Calculated properties

- amorphous Ru₅₀Ta₅₀ with one Ru atom replaced by Zn, mean over sites: RPBE on r2SCAN geometries (remark: not checked against measurements; a learned potential made the glass; only 2 sites gave a value) site-substitution energy against elemental bulk Zn and Ru 0.26 eV
- a-Al₂O₃/a-In₃GaZn₂O₈ stack, O atom (bonded to 1 H at 0.99 Å, 1 Al at 1.94 Å and 1 In at 2.27 Å; bonded to the added H; 0.6 Å into the amorphous In3GaZn2O8 from the interface) at an In vacancy with added H (charge 0; 1.7 Å into the amorphous In3GaZn2O8 from the interface) in a stack: HSE06 ΔSCF (remark: atoms' shifts narrowly missed their lab check; one small model of the interface) O 1s chemical shift from the average binding energy in the bulk-like region of the amorphous In₃GaZn₂O₈ in the absence of the defect 0.95 eV